| formula | space group | system | functional | remark | result |
|---|---|---|---|---|---|
| hexagonal La2O3 | P-3m1 | vacancy of O next to interstitial H, charge -2, spin 3/2, on the O site with 4 La at a mean 2.39 Å, about C3v symmetry, nucleus: O with 4 La at 2.31 to 2.46 Å, 2.41 Å from the atom with the most spin, mean of 3 alike | r2SCAN on HSE06 geometries | the ground state is unsure; in a test radical the isotropic part was over 25% off the all-electron value | isotropic ¹⁷O hyperfine constant A_iso -2.41 MHz; electron–nuclear dipolar coupling constant T for ¹⁷O (A∥ = A_iso + 2T) 1.25 MHz |
| the reaction Al(CH3)2F* → Al(CH3)2* + F* on Mo(110) | - | - | rev-vdW-DF2 | - | d(Al–F) at the transition state for the bond being cleaved 2.96 angstrom; transition-state imaginary-mode wavenumber with immobile slab atoms, sign dropped 54 1/cm; transition-state net Bader charge of the adsorbate -0.51 e; zero-point vibrational energy correction to the forward reaction barrier -0.03 eV |